Calculated properties

1. Ni2PdTiSi4 in Pm, monoclinic: GGA-PBEsol mean distance d_avg of the 10 nearest atoms from the Ti site 2.678 angstrom